DFT results

Within r²SCAN, an O atom (bonded to 1 In, 1 Ga and 2 Zn; 2.65 Å from the defect) at an O vacancy (charge +2; the missing O was bonded to 3 In; nearest metals In at 2.5 Å, In at 2.6 Å, In at 3.0 Å, Zn at 3.2 Å and Zn at 3.4 Å) in amorphous mixed oxide of indium, gallium and zinc in the atomic proportions 3:1:2 (remark: such values missed their lab check; a learned potential made the glass; the sign means little, as η is near 1) is found to have a ¹⁷O quadrupole coupling constant (C_Q) of -3.87 MHz and a quadrupole asymmetry parameter η of 0.92.

Within LAK on r²SCAN geometries, an O atom (bonded to 4 In at 2.18 to 2.23 Å) in a-InGaO (In:Ga = 3:1) (quenched sample no. 7, free of defects) (remark: such values missed their lab check; a learned potential made the glass) is found to have a ¹⁷O quadrupole coupling constant (C_Q) of 2.42 MHz.